Simulation summary

| crystal | symmetry | theory | remark | magnetic moment per atom [μB per atom] | experiment |
|---|---|---|---|---|---|
| Zn8Se7S | F-43m | DFT-r2SCAN | - | 0.00 | - |
| RuPdCu | R-3m, No. 166 | DFT-r2SCAN | - | 0.00 | - |
| TaW2Mo2 | I4/mmm | DFT-r2SCAN | - | 0.00 | - |
| CsTa₁₃GaBi₄ | P4mm, No. 99 | DFT-r2SCAN | - | 0.00 | - |
| Cu₂RuO₅ | I4mm, No. 107 | r2SCAN+U+rVV10 | - | 0.00 | - |
| Mg15BeSi16As32 | P-4 | r2SCANh | - | 0.00 | - |
| fcc Fe | - | DFT-r2SCAN | - | 2.81 | Fe (fcc, Fm-3m): saturation moment per atom = 2.5 μB (film, metastable fcc, epitaxial, high-spin, lattice constant 3.65 A) |
| beta-K₂SO₄ | - | DFT-PBEsol | - | 0.00 | - |
| HfO₂ | R-3, No. 148 | SCAN | - | 0.00 | - |
| Ca₂MgPt₇P₃ | I-4m2, No. 119 | DFT-r2SCAN | - | 0.00 | - |
| Li2Al2VO5 | P2/c | r2SCAN+U | - | 0.00 | - |
| Y7Ge6Se20 | P2/m | r2SCAN+rVV10 | - | 0.00 | - |
| La4Os2Si2SbO2Br | P4/nmm | r2SCAN+rVV10 | - | 0.00 | - |
| Na₂Mg₂NiGa₄Al₁₈Ti₂O₄₁ | Cm, No. 8 | DFT-r2SCAN | - | 0.00 | - |
| HfTa2N4 | Cmcm | DFT-r2SCAN | - | 0.00 | - |
| RhIr₃Si₂ | P2₁/m, No. 11 | DFT-r2SCAN | - | 0.00 | - |
| CuVMo₃S₈ | Pnnm, No. 58 | DFT-r2SCAN | - | 0.00 | - |
| Ba₃₅PdO₃₆ | Amm2, No. 38 | DFT-r2SCAN | - | 0.00 | - |
| cubic CsSnCl3 | Pm-3m | DFT-r2SCAN | - | 0.00 | - |
| Li₂Ti₂Ge₂O₉ | P-3c1, No. 165 | DFT-r2SCAN | - | 0.00 | - |
| Mg₄S₅Cl₆ | P-1, No. 2 | DFT-r2SCAN | - | 0.00 | - |
| Zr4Al3Pb2C5 | R3m | DFT-r2SCAN | the magnetic order is undecided | 0.00 | - |
| Na₂H₃IO₆ | R3, No. 146 | r2SCAN+rVV10 | - | 0.00 | - |
| Mg₂Ti₃O₈ | P4₃32, No. 212 | HSEsol | - | 0.00 | - |
| N-apatite Dy₅Si₃O₁₂N | - | DFT-PBEsol | 4f moments left out | 0.00 | - |
| Ac₃BSe₆ | Cmc2₁, No. 36 | DFT-r2SCAN | - | 0.00 | - |
| YCr4Ga8 | I4/mmm | DFT-r2SCAN | - | 0.00 | - |
| MoO₃ | P2₁2₁2₁, No. 19 | r2SCAN+U | - | 0.00 | - |
| Na6Mg(SO4)4 | P1 | r2SCAN+rVV10 | - | 0.00 | - |
| Ni₈Zn₆Te | P4/mmm, No. 123 | DFT-r2SCAN | - | 0.00 | - |
| NbMo₃B₅ | Cmcm, No. 63 | DFT-r2SCAN | - | 0.00 | - |
| HfTa₂C₂ | P6₃mc, No. 186 | DFT-r2SCAN | - | 0.00 | - |